formula	system	functional	remark	thermochemical reaction threshold ΔE(0 K) [eV]
gas-phase dissociative ionization e⁻ + AlF3(NCMe) → AlF2(NCMe)⁺ + F + 2 e⁻	NCMe: acetonitrile	PBE0-D3(BJ)//ωB97X-D3(BJ)	not checked against measurements	12.78